compound; system; method; remark; ¹⁷O quadrupolar coupling constant C_Q [MHz]
am-InGaZnO4; "O atom (bonded to 1 In and 2 Ga; 3.55 Å from the defect) at interstitial H (charge -1; as a hydroxyl; nearest metals Ga at 2.6 Å, Zn at 2.6 Å, Zn at 2.8 Å, In at 2.9 Å and In at 3.1 Å)"; HSE06 on r²SCAN geometries; "such values missed their lab check; a learned potential made the glass; metals trap two of the electrons, and in HSE06 such forms are almost never as stable as charge +1"; 6.22